Computed values

We ran DFT-PBEsol on a (100)-oriented surface of C54 titanium disilicide (space group Fddd, orthorhombic) (film thickness 6.0 Å) (remark: doubtful: it includes the strain energy of another functional's geometry) and found that its surface energy γ is 2.39 J/m^2.

We ran DFT-PBEsol on Pb2SSe (space group P4/mmm, tetragonal) and found that its mean atomic volume is 27.1 Å^3/atom.